DFT results

rhombohedral AlLaO3 (space group R-3c), nitrogen replacing oxygen paired with a vacant lanthanum site (N_O–Va_La), most favourable atomic arrangement for each defect charge; DD-r2SCAN (remark: rough, as the host's stress is far from linear; its two charges lie on unlike sites or axes; not checked against measurements); pressure coefficient of the (+2/+1) transition level relative to the valence band maximum -22 meV/GPa; pressure coefficient of the depth of the (+2/+1) charge transition level below the conduction band edge 13 meV/GPa